DFT results

At the DFT (r2SCAN) level, Pr3Nd2Pt2Bi in Fmm2 shows an incompressibility of 59 GPa. According to hybrid DFT (HSE06), Mg6Hf9N16 in I-42m has a magnetic moment per atom of 0.0 μ_B/atom. According to DFT (r2SCAN), the (013) surface of YPd4Cu6Au2 in Immm has an E_surf of 1.5 J/m². At the DFT (PBEsol) level, a (221)-oriented surface of L12 MgPt3 shows an E_surf of 1.9 J/m². According to DFT (r2SCAN), TiFe40Zn7 in P-42m has a modulus of rigidity of 60 GPa and a Young's modulus E of 161 GPa. At the DFT (r2SCAN) level, LiLuO2 in I41/amd shows a calculated density of 7.45 g/cm3, a decomposition energy ΔEd (compound minus competing phases) of 8 meV/atom and a cohesive energy per atom of 6.03 eV/atom. According to DFT (PBEsol), BaB3P5 in P-421m has a ΔEf of -0.4 eV/atom. At the DFT (r2SCAN) level, PbNiO2 in Imma shows a modulus of rigidity of 37 GPa and a Young's modulus E of 100 GPa. At the hybrid DFT (HSE06) level, RbGaPo2 in I4/mcm shows a calculated minimum direct energy gap of 1.48 eV, a calculated band gap with SOC of 0.50 eV, a calculated density of 6.31 g/cm3 and a decomposition energy ΔEd (compound minus competing phases) of 12 meV/atom. At the DFT (r2SCAN) level, Sr2Ta2O7 in Cmc21 shows a mean surface energy of the equilibrium morphology of 0.91 J/m², a dominant facet family's share of the equilibrium crystal shape (ECS) area of 45 % and an equilibrium crystal shape (ECS) flatness of 1.95. According to DFT (r2SCAN), La2Ni3PdSb4 in P4/nmm has a magnetic moment per atom of 0.0 μ_B/atom. At the r2SCAN+rVV10 level, CsTi2ZnSb5 in Cmmm shows an incompressibility of 30 GPa.